Computed values

With r2SCAN, we obtain for TiBi2Cu2O4SeS [#63] a formation enthalpy of -1.3 eV per atom. With LDA, we obtain for C18H4F4N4Te4 [#2] (remark: doubtful: it includes the strain energy of another functional's geometry) a formation enthalpy of 0.1 eV per atom. With MACE-MPA-0+D3(BJ) (machine-learned potential), we obtain for C16H10ZnN4S4 [C2] (remark: doubtful: it relaxed to a cell whose proportions differ from the given one's by over 8%) a formation enthalpy of 0.0 eV per atom. Calculations on Sn3Pb3S2Te4 [Pm] with PBEsol yield a formation enthalpy of -0.4 eV per atom. With r2SCAN, we obtain for In2Cu2MgS5 [#1] a formation enthalpy of -0.8 eV per atom. Calculations on Pd3Pt3Zr2 [#47] with PBEsol yield a formation enthalpy of -1.0 eV per atom. Calculations on InFe2Se2 [#139] with r2SCAN-L (remark: doubtful: it includes the strain energy of another functional's geometry) yield a formation enthalpy of -0.2 eV per atom. With PBEsol, we obtain for Cu2Ce2O2TeS [#74] a formation enthalpy of -1.9 eV per atom. Calculations on SnSrS2 [#26] with PET-OMAD-S (machine-learned potential) yield a formation enthalpy of -1.3 eV per atom. With PBEsol, we obtain for AlFe3Mn2S8 [#166] a formation enthalpy of -0.6 eV per atom. With HSE06, we obtain for RuZr6O [#2] a formation enthalpy of -0.9 eV per atom. Calculations on CdAu2SiS3Se [#8] with PBEsol+D3(BJ) (remark: doubtful: it includes the strain energy of another functional's geometry) yield a formation enthalpy of -0.3 eV per atom. With PET-OMat-S (machine-learned potential), we obtain for CoInSn [F-43m] a formation enthalpy of 0.0 eV per atom. Calculations on GaCd2CuS4 [#31] with PET-OMat-S (machine-learned potential) yield a formation enthalpy of -0.6 eV per atom. Calculations on In2RbCsBr4 [#1] with r2SCAN yield a formation enthalpy of -1.5 eV per atom. With r2SCAN+rVV10, we obtain for Pt2Co3Si5 [#123] a formation enthalpy of -0.2 eV per atom.